Compound & Symmetry & Case & Functional & Remark & Result \\
\hline
ordered Ba0.5Ca0.5Te2 & P4/nbm, No. 125 & Sb at the Te position (Sb_Te) & r2SCAN+rVV10 with HSE06 band edges & - & transition level above valence band (0/-1) 0.03 eV; transition level below conduction band (0/-1) 0.82 eV \\
Ca6GaN5 & P6_3/mcm, No. 193 & Ca vacancy (V_Ca) & r2SCAN with HSE06 band edges & further charges may be stable & transition level above valence band (+4/+3) 0.10 eV; transition level below conduction band (+4/+3) 1.53 eV; transition level above valence band (+3/+2) 0.60 eV; transition level below conduction band (+3/+2) 1.03 eV; transition level above valence band (+2/-2) 1.17 eV; transition level below conduction band (+2/-2) 0.46 eV \\